First-principles data

Q: What does DFT-LDA give for CuAu-ordered InGaSb2 (-2% biaxial strain in the (001) plane)?
A: The atomic volume is 30 Å³/atom.

Q: What does PET-MAD-S 1.6 (machine-learned potential) give for hafnium indium carbide MAX phase (+3% biaxial strain in the (0001) plane)?
A: The atomic volume is 18 Å³/atom.

Q: What does vdW-DF-C09 give for cobalt monoselenide (CoSe) in P63/mmc, hexagonal (at 2 GPa) (remark: without LO-TO splitting)?
A: The ω_max(Γ) is 224 cm⁻¹.

Task: estimate the DFT (PBE) result for InGaAlN3 in P3m1, trigonal.
Answer: atomic volume 13 Å³/atom